Simulation summary

| crystal | symmetry | system | theory | result | measured |
|---|---|---|---|---|---|
| monoclinic P5Tb | P21/m | - | HSE06 hybrid DFT | formation energy -0.65 eV per atom | - |
| rock salt SbY | Fm-3m | - | r2SCAN meta-GGA | density 5.84 g/cm³; energy above competing phases -309 meV/atom; cohesive energy 4.73 eV/atom; states at Fermi level 0.11 per eV per atom | density = 5.97 g/cm³ (298 K), cohesive energy = 911 kJ/mol (heats of formation) |
| rhombohedral In7Te10 | R32 | Cd-on-In substitution | r2SCAN+rVV10, against HSE06's band edges | defect's donor level, below the conduction-band bottom 1.18 eV; defect's acceptor level, above the valence-band top 0.54 eV; defect's deepest level, from the nearer band edge 0.54 eV | - |
| stannite-type Cu2HgSnTe4 | - | - | HSE06+D3 | volume 28.8 Å³ per atom | - |